- α-cristobalite SiO2(101) with 4.9 single silanols per nm², band of the O-H stretch of OH bonded to Si (one mode per cell) at the reacting site before the step O-SiMe3* + BCl3 → O-BCl2* + SiMe3Cl (earlier: SiMe3(NMe2) binds at O-H and loses NMe2 as HNMe2), 1.6 nm² cell: r2SCAN+rVV10 mean bond length ⟨r⟩ of the stretching bonds 0.963 Å, Cartesian harmonic force constant k coupling the two atoms along their bond 48.9 eV/Å²